DFT results

r2SCAN shifted to the HSE06 gap gives Ca₁₁InP₉ (Iba2) a theoretical absorption onset relative to the band gap of 0.21 eV, an E_onset (direct absorption, α = 10/μm) of 2.54 eV, a linear absorption coefficient (direct transitions, 589 nm) of 0.00 per μm and a photovoltaic efficiency limit of a 0.5 μm film from direct optical transitions of 14.6 %.
DFT (r2SCAN) predicts that Mg₅AgAl (C2/c) has an average Bader charge of Mg of 1.13 e, an average Bader charge of Ag of -3.04 e and an average Bader charge of Al of -2.45 e.
r2SCAN+U predicts that Mn(AsF₆)₂ (I4̄2d) has an average Bader charge of Mn of 1.73 e, an average Bader charge of As of 3.26 e and an average Bader charge of F of -0.69 e.
r2SCAN+rVV10 gives Ba₂CeCdS₅ (Cmc2₁) a distance between the nearest cadmium and sulfur atoms of 2.45 Å, a distance between the nearest cerium and sulfur atoms of 2.65 Å and a distance between the nearest barium and sulfur atoms of 3.08 Å.